Calculated properties

## hydroxyl-terminated monoclinic HfO2(-111) with 2.3 terminal and 2.3 bridged OH per nm², band of the umbrella of CH3 bonded to Si (3 modes per cell) at the reacting site after the step O-H* + SiMe3Cl → O-SiMe3* + HCl, 1.3 nm² surface cell
PBEsol results
remark: not checked against measurements; the product may have lower forms
infrared intensity (per cell, field normal to the surface): 23 km/mol

## indium monoarsenide, F_As
r²SCAN+rVV10 with HSE06 band edges results
remark: spin-orbit coupling matters here, and is left out; a charge may not be stable; a lower state may be missing; this method missed its lab check
transition level above valence band (+2/0): 0.32 eV
transition level below conduction band (+2/0): 0.11 eV